We ran HSE06 hybrid DFT on a Ge dopant on a Sb site (Ge(Sb)) in rhombohedral Cs3SbTe3 (R3m, rhombohedral) (1/4 substitution) and found that its ΔE_sub is 0.7 eV. We ran HSE06 hybrid DFT on the (10-10) surface of YPt2Sn (P63/mmc) (11.7 Å film) and found that its DOS within ~0.2 eV of EF is 0.340 states/eV per atom.